- gaseous Pd(hfac)2⁺, doublet, cation of: bis(hexafluoroacetylacetonato)palladium: ωB97X-D3(BJ) min. Pd-O distance (centre to ligand) 1.935 Å, center-to-ligand d_max(Pd–O) 2.036 Å, minimum O-Pd-O angle 88 °, maximum O-Pd-O angle 178 °
- gaseous Pd(hfac)⁻, singlet, anion of: (hexafluoroacetylacetonato)palladium: ωB97X-D3(BJ) min. Pd-O distance (centre to ligand) 2.401 Å, center-to-ligand d_max(Pd–O) 2.414 Å, O–Pd–O angle 76 °